Simulation summary

1. θ-Al2O3, K interstitial migration, path: the lowest for long-range travel along one line, charge +1: hybrid DFT (HSE06) (remark: not checked against measurements) minimum eigenvalue of ΔP_ij = P_ij(saddle) − ⟨P_ij(ground state)⟩, averaged over orientations, P being the elastic dipole tensor (positive for expansion) -23.8 eV, middle eigenvalue of ΔP = P_saddle − ⟨P_ground state⟩, with ⟨ ⟩ the average over orientations (positive for lattice expansion) 8.0 eV, ΔP_max, largest principal elastic dipole of the transition state after subtracting the orientation-averaged ground-state dipole (positive for dilatation of the crystal) 17.1 eV
2. rhombohedral perovskite LaAlO3, Mn interstitial migration, path: the lowest for long-range travel, charge +2: DFT (PBEsol) (remark: rough, as the host's stress is far from linear; a rival form or path lies close; the supercell may bias an open shell's anisotropy; not checked against measurements) minimum eigenvalue of ΔP_ij = P_ij(saddle) − ⟨P_ij(ground state)⟩, averaged over orientations, P being the elastic dipole tensor (positive for expansion) -7.5 eV, middle eigenvalue of ΔP = P_saddle − ⟨P_ground state⟩, with ⟨ ⟩ the average over orientations (positive for lattice expansion) -4.7 eV, ΔP_max, largest principal elastic dipole of the transition state after subtracting the orientation-averaged ground-state dipole (positive for dilatation of the crystal) 20.3 eV
3. CaF2 in Fm-3m, N migration by the interstitial mechanism, path: the lowest for long-range travel, charge +1: DFT (r2SCAN) (remark: the supercell may bias an open shell's anisotropy; not checked against measurements) minimum eigenvalue of ΔP_ij = P_ij(saddle) − ⟨P_ij(ground state)⟩, averaged over orientations, P being the elastic dipole tensor (positive for expansion) -3.2 eV, middle eigenvalue of ΔP = P_saddle − ⟨P_ground state⟩, with ⟨ ⟩ the average over orientations (positive for lattice expansion) 1.0 eV, ΔP_max, largest principal elastic dipole of the transition state after subtracting the orientation-averaged ground-state dipole (positive for dilatation of the crystal) 1.0 eV
4. zinc-blende ZnS in F-43m, Cl migration by the interstitial mechanism, path: the lowest for long-range travel, charge -1: DFT (r2SCAN) (remark: not checked against measurements) minimum eigenvalue of ΔP_ij = P_ij(saddle) − ⟨P_ij(ground state)⟩, averaged over orientations, P being the elastic dipole tensor (positive for expansion) -11.0 eV, middle eigenvalue of ΔP = P_saddle − ⟨P_ground state⟩, with ⟨ ⟩ the average over orientations (positive for lattice expansion) -6.4 eV, ΔP_max, largest principal elastic dipole of the transition state after subtracting the orientation-averaged ground-state dipole (positive for dilatation of the crystal) 9.2 eV
5. anatase (TiO2), Ag interstitial migration, path: the lowest for long-range travel, charge +1: hybrid DFT (HSE06) (remark: not checked against measurements) minimum eigenvalue of ΔP_ij = P_ij(saddle) − ⟨P_ij(ground state)⟩, averaged over orientations, P being the elastic dipole tensor (positive for expansion) -6.4 eV, middle eigenvalue of ΔP = P_saddle − ⟨P_ground state⟩, with ⟨ ⟩ the average over orientations (positive for lattice expansion) 8.2 eV, ΔP_max, largest principal elastic dipole of the transition state after subtracting the orientation-averaged ground-state dipole (positive for dilatation of the crystal) 14.4 eV
6. rock-salt MgO, Al interstitial migration, path: the lowest for long-range travel, charge +1: DFT (PBEsol) (remark: not checked against measurements) minimum eigenvalue of ΔP_ij = P_ij(saddle) − ⟨P_ij(ground state)⟩, averaged over orientations, P being the elastic dipole tensor (positive for expansion) -7.8 eV, middle eigenvalue of ΔP = P_saddle − ⟨P_ground state⟩, with ⟨ ⟩ the average over orientations (positive for lattice expansion) 1.6 eV, ΔP_max, largest principal elastic dipole of the transition state after subtracting the orientation-averaged ground-state dipole (positive for dilatation of the crystal) 15.4 eV
7. hexagonal GeO2, La interstitial migration, path: the lowest for long-range travel along one line, charge +3: DFT (PBEsol) (remark: a rival form or path lies close; depends on the cell's size; not checked against measurements) minimum eigenvalue of ΔP_ij = P_ij(saddle) − ⟨P_ij(ground state)⟩, averaged over orientations, P being the elastic dipole tensor (positive for expansion) -8.9 eV, middle eigenvalue of ΔP = P_saddle − ⟨P_ground state⟩, with ⟨ ⟩ the average over orientations (positive for lattice expansion) -1.1 eV, ΔP_max, largest principal elastic dipole of the transition state after subtracting the orientation-averaged ground-state dipole (positive for dilatation of the crystal) 6.9 eV
8. HfSiO4 in I41/amd, Ta migration by the interstitial mechanism, path: the lowest for long-range travel along one line, charge +2: DFT (PBEsol) (remark: a rival form or path lies close; the supercell may bias an open shell's anisotropy; not checked against measurements) minimum eigenvalue of ΔP_ij = P_ij(saddle) − ⟨P_ij(ground state)⟩, averaged over orientations, P being the elastic dipole tensor (positive for expansion) -8.5 eV, middle eigenvalue of ΔP = P_saddle − ⟨P_ground state⟩, with ⟨ ⟩ the average over orientations (positive for lattice expansion) 3.1 eV, ΔP_max, largest principal elastic dipole of the transition state after subtracting the orientation-averaged ground-state dipole (positive for dilatation of the crystal) 7.2 eV